- Li2GaBi in Fm-3m: r2SCAN with spin-orbit coupling signed inversion gap at the r2SCAN level (positive if normal, negative if inverted) -0.24 eV
- Ca2Sn3O8 in C2/m: r²SCAN electronic contribution to the dielectric constant from r2SCAN 3.44
- rhombohedral barium titanate: r2SCAN with independent particles and HSE06's gap, at 589 nm birefringence Δn at 589 nm for a photon energy below the direct gap 0.085, refractive index at 589 nm (for photon energies below the direct gap) 2.28
- YRh2B2C in I4/mmm: r²SCAN magnetization M 0.0 μ_B/atom
- Ti3Ru2Ir in P-3m1: r²SCAN magnetization M 0.0 μ_B/atom
- LuMn3B2 in P6/mmm: r²SCAN ΔH_f -0.3 eV/atom
- MoP2H in R-3m: r2SCAN+rVV10 static dielectric constant 18
- edgarbaileyite (Hg6Si2O7): r²SCAN smallest direct gap between the top two valence bands near the band edge 0.96 eV, closest approach in energy of the next band to the lowest conduction band in the vicinity of the CBM 0.81 eV
- In3AsTe2Br2 in P3m1: r2SCAN+rVV10 ΔH_f -0.6 eV/atom
- LiPbSb2 in P4/mmm: r2SCAN+rVV10 volume 26 Å3/atom
- γ-silver iodide: r²SCAN electron band mass 0.22 m_0 [measured: AgI (phase not stated): electron mass 0.53 m_e (weighted average over directions)]
- AsTeI in P-3m1: an independent-particle absorption spectrum (r2SCAN+rVV10, shifted to HSE06's gap) theoretical maximum solar cell efficiency for a film 100 nm thick 24.8 %, birefringence Δn at 589 nm 0.759, RI at 589 nm 4.93, computed optical absorption edge minus bandgap 0.18 eV
- MgMoO4 (magnesium molybdate) in I41/amd: r²SCAN high-frequency relative permittivity 3.38, lowest optical phonon frequency -46 1/cm, highest Γ-point phonon frequency including LO–TO splitting 973 1/cm
- LiAuSe in Cmcm: HSE computed bandgap 2.4 eV
- LiMnSe2 in P4/mmm: r²SCAN ΔH_f -0.9 eV/atom
- SrAuSn3 in P4/nmm: GGA-PBEsol volume 27 Å3/atom
- NaPt in P63/mmc: r2SCAN+rVV10 magnetization M 0.0 μ_B/atom
- LiTaMoO6 in R3: G₀W₀@r2SCAN computed target G0W0 bandgap for the scissors-shifted spectrum 4.26 eV, one-shot GW band gap 4.26 eV
- NaCu4S4 in P-3m1: GGA-PBEsol λ⟨ω²⟩ 90 meV², electron-phonon-coupling-weighted log-average phonon energy 11.5 meV
- MgRh2Al in Fm-3m: r²SCAN r2SCAN square-wire resistivity ρ (w = 8 nm, T = 300 K) 15.8 μΩ-cm
- SiICl in C2/m: an independent-particle absorption spectrum (r2SCAN+rVV10, shifted to HSE06's gap) birefringence Δn at 589 nm 0.787, RI at 589 nm 2.36, computed optical absorption edge minus bandgap 0.11 eV
- Li2CaSiO4 in I-42m: r²SCAN ρ 2.96 g cm⁻³, energy above the convex hull of competing phases -18 meV atom⁻¹
- S3O8 in Cm: an optimally tuned hybrid computed bandgap 8.9 eV
- Rb2HgTe2 in C2/m: r2SCAN, of the electrons alone, at long wavelengths Δn 0.557, real part of the refractive index 2.044
- SiO2 (silica) in I-42d: r²SCAN B_0 26 GPa [measured: SiO2 (amorphous, fused silica): bulk modulus 36.6 GPa]
- RuIr4PtBe4 in P4/mmm: GGA-PBEsol ΔH_f -0.5 eV/atom
- CaGa2As2O7 in R32: HSE magnetization M 0.0 μ_B/atom
- T2-MgAl2C2: r2SCAN+rVV10 magnetization M 0.0 μ_B/atom
- Pb2CdTeO6 in R-3: r²SCAN static dielectric constant 46
- Tl2TeO3 in P21/c: r2SCAN+rVV10 pressure dependence of the mean index of refraction d⟨n⟩/dP 76.33 10⁻³ per GPa, max. stress optical coefficient (SOC) 73.2 per TPa, largest longitudinal-mode acousto-optic figure of merit 364.11 10⁻¹⁵ s³/kg, highest value of the Brillouin figure n⁷p²/(ρv) 1784.3 10⁻⁹ m² s/kg
- ordered Mg0.5Cd0.5SiAs2 in I-4: HSE06 with spin-orbit coupling minimum direct gap minus fundamental gap from HSE06 with spin-orbit coupling 0.00 eV, HSE06 band gap reduction due to spin-orbit coupling 0.06 eV
- SnTeF6 in Fdd2: r²SCAN ΔH_f -2.3 eV/atom